Calculated properties

With DFT-r2SCAN, we obtain for PtHf2MoO6 (Cmmm) a calculated density of 9.84 g/cm^3 and a cohesive energy per atom of 6.41 eV/atom.
With r2SCAN+U, we obtain for KTiF3 (Pnma) a magnetization M of 0.0 μB per atom.
Calculations on NbVF6 (P-1) with r2SCAN+U yield a shear modulus μ of 17.3 GPa and a Young's modulus E of 38 GPa.
With DFT-r2SCAN, we obtain for Ba2Ir4B (Imm2) (spin-paired calculation) a shear modulus μ of 36 GPa and a Young's modulus E of 99 GPa.
With r2SCAN+rVV10, we obtain for VBr2 (R-3m) a computed energy band gap of 2.3 eV.
With DFT-r2SCAN, we obtain for KLuSe2 (Fd-3m) a shear modulus μ of 31 GPa and a Young's modulus E of 77 GPa.
Calculations on quartz-type BPO4 (P3121) with DFT-r2SCAN yield a calculated density of 3.06 g/cm^3, a formation energy ΔEcp relative to the most competing phases of 27 meV atom⁻¹ and a cohesive energy per atom of 5.94 eV/atom. Experiment gives it a density of 3.05 g/cm³ (quartz type, sink-float).
With r2SCAN+U, we obtain for Rb2CoFeO4 (C2) a calculated density of 4.41 g/cm^3 and a formation energy ΔEcp relative to the most competing phases of -3 meV atom⁻¹.
With DFT-r2SCAN, we obtain for AgPtF6 (Cmcm) a largest local moment of 0.40 μ_B, a magnetic polarization J of 0.00 T and a magnetic energy difference ΔE = E_other − EFM (lowest-energy other order) of -11.2 meV per magnetic atom.
Calculations on NpGeTe (I4/mmm) with r2SCAN+rVV10 yield a ΔHf of -0.8 eV/atom.
Calculations on K2TeO3 (P31m) with DFT-HSE06 yield a ΔHf of -1.4 eV/atom.
Calculations on Zr5SiSb3 (P63/mcm) with r2SCAN+rVV10 yield a calculated density of 7.54 g/cm^3, a formation energy ΔEcp relative to the most competing phases of -27 meV atom⁻¹, a cohesive energy per atom of 5.72 eV/atom and a DOS at EF of 0.41 per eV per atom.
Calculations on Tl2PtAs2S6 (P-3) with rev-vdW-DF2 yield an average volume per atom of 24 Å³/atom.
With r2SCAN+rVV10, we obtain for Bi2SnTe4 (R-3m) an average volume per atom of 34 Å³/atom.
Calculations on RbMnBr2Cl2 (R-3) with DFT-PBE yield a calculated density of 3.20 g/cm^3, a formation energy ΔEcp relative to the most competing phases of 20 meV atom⁻¹ and a cohesive energy per atom of 2.93 eV/atom.
With DFT-PBE, we obtain for ilmenite-type CaSnO3 a computed min. direct gap of 3.22 eV.